DFT results

TaTiIr2Rh2Zn2 (P-4m2), 1 + 1 superlattice by DFT (PBEsol) (remark: doubtful: the average over energy may be far from the value at the Fermi level itself, and can even change the other way) -> density of states within about 0.4 eV of the Fermi level 0.301 states/eV per atom
CrCoGe (No. 194) by DFT (PBEsol) -> density of states within about 0.4 eV of the Fermi level 1.065 states/eV per atom, spin polarisation near the Fermi level 26.64 %, largest spin moment on one atom 1.628 μB